Simulation summary

Crystal, Space group, System, Functional, Result
pyrochlore Ca₂Nb₂O₇, -, "point defect Ag_Ca, 1 of 8 replaced", evGW0@r2SCAN, calculated electronic gap between occupied and empty levels 2.175 eV
Ga₄Al₄As₇Sb, Cm, "point defect Va_Ga⁰ (site 2 of 4), 32-site supercell", DFT (r2SCAN), calculated electronic gap between occupied and empty levels 0.000 eV
calcite-type FeBO₃, -, "point defect Va_O⁰, 40-site supercell", r2SCAN50, calculated electronic gap between occupied and empty levels 4.667 eV; total spin magnetic moment of the cell 0.000 μ_B; largest on-site spin moment 4.451 μ_B
Sn₇Ge₅Si₄, P1, -, hybrid DFT (HSE06), calculated electronic gap between occupied and empty levels 0.000 eV
La₃Y₆In₉Bi₂Te₁₆, P1, pair in the middle configuration, DFT (PBEsol), calculated electronic gap between occupied and empty levels 0.000 eV
PbSn2Te3, Immm, "neutral Te vacancy (site 1 of 2), 30-atom cell", rMS-RPBEl, calculated electronic gap between occupied and empty levels 0.000 eV
Hg₂ZnSTe₂, I-4m2, "point defect Cl_S, 1 of 5 replaced", MS-B86bl, calculated electronic gap between occupied and empty levels 0.000 eV
Ga₂Al₄N₃P₃, P3m1, -, vdW-DF3-opt1, calculated electronic gap between occupied and empty levels 0.000 eV